Simulation summary

According to r2SCAN+rVV10, LiCd2InTe4 (space group I-42m, No. 121) has an atomic volume of 33.6 Å³ per atom.
According to r2SCAN+U, LiNi2MnO4 (space group P1, No. 1) has a theoretical Eg of 1.42 eV.
At the DFT-r2SCAN level, CsCoO2 (space group Fd-3m) shows a ρ_calc of 5.02 g/cc, an energy relative to competing phases of 62 meV atom⁻¹ and an atomization energy per atom of 4.16 eV per atom.
At the r2SCAN+U+rVV10 level, TlCrCl3 (space group C2/c) shows a ρ_calc of 4.79 g/cc and an energy relative to competing phases of -11 meV atom⁻¹.
At the DFT-HSE06 level, Li3AlF6 (space group R3, No. 146) shows a theoretical smallest direct gap of 10.86 eV, a ρ_calc of 2.87 g/cc and an energy relative to competing phases of 10 meV atom⁻¹.
At the HSEsol level, NaGaTe2 (space group I4/mcm, No. 140) shows a formation enthalpy of -0.70 eV per atom.
According to DFT-r2SCAN, NaAl(SO4)2 (space group C2/m) has a formation enthalpy of -2.01 eV per atom.
According to PBE linear response, Monte Carlo, Fe4Co4C (space group I4/mmm, No. 139) (transition: Curie) has a TC (linear response) of 1296 K.
According to DFT-PBE, ZrCu4In (space group F-43m, No. 216) has a formation enthalpy of -0.13 eV per atom.
According to DFT-r2SCAN, RbPd2F5 (space group Imma, No. 74) has a magnetization M of 0.00 μ_B/atom.
At the r2SCAN+rVV10 level, AcAlF6 (space group P4/nmm, No. 129) shows an atomic volume of 14.7 Å³ per atom.
At the DFT-PBE level, W2MoSi6 (space group C2/m, No. 12) shows a formation enthalpy of -0.39 eV per atom.
According to r2SCAN+rVV10, SbIBr2Cl8 (space group P-1, No. 2) has a ρ_calc of 3.26 g/cc, an energy relative to competing phases of 60 meV atom⁻¹ and an atomization energy per atom of 1.99 eV per atom.
According to DFT-r2SCAN, Ca6Sn3S10 (space group I-4m2) has a magnetization M of 0.00 μ_B/atom.
According to r2SCAN+rVV10, Ba2P7Cl (space group P21/m) has a bulk modulus of 34 GPa.
At the PBE0 level, perovskite CsCaH3 shows a PBE0 band gap of 5.02 eV.